Calculated properties

## AlGa2Pt4Mg [R-3m]
r²SCAN results
Fermi-level DOS including spin-orbit effects: 0.23 per eV per atom

## Ru2HfSc [Fm-3m]
r²SCAN results
Fermi-level DOS including spin-orbit effects: 0.44 per eV per atom
E_coh (SOC): 6.33 eV atom⁻¹

## Hf2UNa2Se6 [C2/m]
r2SCAN+rVV10 results
Fermi-level DOS including spin-orbit effects: 0.34 per eV per atom

## Ir4RuCo3 [P4/mmm]
r²SCAN results
Fermi-level DOS including spin-orbit effects: 1.01 per eV per atom
E_coh (SOC): 5.66 eV atom⁻¹

## U3AgRb2Se8 [Cm]
r2SCAN+rVV10 results
Fermi-level DOS including spin-orbit effects: 0.16 per eV per atom

## Rh3RuHf4 [I4/mmm]
r²SCAN results
Fermi-level DOS including spin-orbit effects: 0.72 per eV per atom
E_coh (SOC): 6.62 eV atom⁻¹

## Sn4Zr3La2 [P21/c]
r²SCAN results
Fermi-level DOS including spin-orbit effects: 0.69 per eV per atom

## SnNiTe [Pca21]
r²SCAN results
Fermi-level DOS including spin-orbit effects: 0.20 per eV per atom

## Am2Ba3O7 [I4/mmm]
r²SCAN results
Fermi-level DOS including spin-orbit effects: 0.16 per eV per atom

## Sn3NiSr2 [Fmmm]
r²SCAN results
Fermi-level DOS including spin-orbit effects: 0.48 per eV per atom

## SnSbP [Cm]
r2SCAN+rVV10 results
Fermi-level DOS including spin-orbit effects: 0.21 per eV per atom

## SnFe4P12 [Im-3]
r²SCAN results
Fermi-level DOS including spin-orbit effects: 0.18 per eV per atom

## Ir2Rh3Y2B4 [Fmmm]
r²SCAN results
Fermi-level DOS including spin-orbit effects: 0.30 per eV per atom
E_coh (SOC): 6.37 eV atom⁻¹

## Ga3Au4MgLa2 [P-4m2]
r²SCAN results
Fermi-level DOS including spin-orbit effects: 0.57 per eV per atom

## Hf3FeAl3Ge2 [P-62m]
r²SCAN results
Fermi-level DOS including spin-orbit effects: 0.52 per eV per atom

## HgSiSe2 [I4/mcm]
r2SCAN+rVV10 results
Fermi-level DOS including spin-orbit effects: 0.17 per eV per atom

## Ta5HfB4 [P4/m]
r²SCAN results
Fermi-level DOS including spin-orbit effects: 0.34 per eV per atom
E_coh (SOC): 7.50 eV atom⁻¹

## RhCoTeO6 [P-31c]
r2SCAN+U results
Fermi-level DOS including spin-orbit effects: 0.43 per eV per atom

## Mo4W [I4/m]
r²SCAN results
Fermi-level DOS including spin-orbit effects: 0.51 per eV per atom

## HfZr3O [Pm-3m]
r²SCAN results
Fermi-level DOS including spin-orbit effects: 0.69 per eV per atom
E_coh (SOC): 6.31 eV atom⁻¹

## SnRh5Mg6 [Immm]
r²SCAN results
Fermi-level DOS including spin-orbit effects: 0.25 per eV per atom

## MnCuTlBr6 [P312]
r2SCAN+U+rVV10 results
Fermi-level DOS including spin-orbit effects: 0.28 per eV per atom

## Pt2Ag13 [P-1]
r²SCAN results
Fermi-level DOS including spin-orbit effects: 0.26 per eV per atom

## manganese ditelluride [R-3m]
r2SCAN+rVV10 results
Fermi-level DOS including spin-orbit effects: 0.44 per eV per atom

## Zr4NbAu3 [P4/mmm]
r²SCAN results
Fermi-level DOS including spin-orbit effects: 0.92 per eV per atom

## Zn3Au4 [R-3]
r²SCAN results
Fermi-level DOS including spin-orbit effects: 0.25 per eV per atom

## AlAuAg2 [P4/nmm]
r²SCAN results
Fermi-level DOS including spin-orbit effects: 0.26 per eV per atom

## NpPdBi [F-43m]
r2SCAN+rVV10 results
Fermi-level DOS including spin-orbit effects: 0.06 per eV per atom

## Ti2InSn [P4/mmm]
r²SCAN results
Fermi-level DOS including spin-orbit effects: 0.47 per eV per atom

## CoHfSc [C2/m]
r²SCAN results
Fermi-level DOS including spin-orbit effects: 0.71 per eV per atom
E_coh (SOC): 5.05 eV atom⁻¹

## NiV6Sb [Pm-3]
r²SCAN results
Fermi-level DOS including spin-orbit effects: 0.81 per eV per atom

## NbTa [P21/m]
r²SCAN results
Fermi-level DOS including spin-orbit effects: 1.30 per eV per atom
E_coh (SOC): 6.94 eV atom⁻¹